Computed values

According to harmonic transition-state theory on rev-vdW-DF2, the surface reaction CH3C_ads → CH3_ads + C_ads over Rh(100) (remark: this method missed its lab check on barriers) has a lg(k_fwd/s⁻¹) at 200 °C of 1.2, a lg(k_fwd/s⁻¹) at 300 °C of 3.3, a lg(k_fwd/s⁻¹) at 400 °C of 4.7 and a common logarithm of the rate constant of the back reaction in s⁻¹ per site, at 300 °C and unit coverages of 4.0.
At the harmonic transition-state theory on optB88-vdW//rev-vdW-DF2 level, the Ir(211) surface reaction Ir(cyclo[CCH2CH2CHCHCH2CH2CH])(EtCp)* → Ir(EtCp)* + cyclo[CCH2CH2CHCHCH2CH2CH]* (remark: the same calculation in rev-vdW-DF2 missed its lab check on barriers; an adsorbate's ring lies on the surface, and has nearly left its metal; the saddle has no imaginary mode on a rigid slab) shows a lg(k_fwd/s⁻¹) at 200 °C of 10.3, a lg(k_fwd/s⁻¹) at 300 °C of 10.8, a lg(k_fwd/s⁻¹) at 400 °C of 11.1 and a common logarithm of the rate constant of the back reaction in s⁻¹ per site, at 300 °C and unit coverages of 6.1.
According to harmonic transition-state theory on optB88-vdW//rev-vdW-DF2, the reaction Ru(cymene)(tmm)* → Ru(cyclo[C(CH(CH3)2)CHCHC(CH2)CHCH])(tmm)* + H* on Ru(0001) precovered with 5.0 O per nm² (1.59 nm² cell, cymene: p-cymene, tmm: trimethylenemethane) (remark: the same calculation in rev-vdW-DF2 missed its lab check on clean surfaces' barriers; may be too fast, as any rise to the separated fragments isn't counted) has a lg(k_fwd/s⁻¹) at 200 °C of 7.3, a lg(k_fwd/s⁻¹) at 300 °C of 8.3 and a lg(k_fwd/s⁻¹) at 400 °C of 9.1.
At the harmonic transition-state theory on r2SCAN+rVV10//rev-vdW-DF2 level, the reaction (CH3)2NNH2* → CH3N(CH2)NH2* + H* on Mo(110) precovered with 2.3 (Cp) per nm² (1.75 nm² cell) (remark: the same calculation in rev-vdW-DF2 missed its lab check on clean surfaces' barriers; may be too fast, as any rise to the separated fragments isn't counted) shows a lg(k_fwd/s⁻¹) at 200 °C of 9.9, a lg(k_fwd/s⁻¹) at 300 °C of 10.3 and a lg(k_fwd/s⁻¹) at 400 °C of 10.6.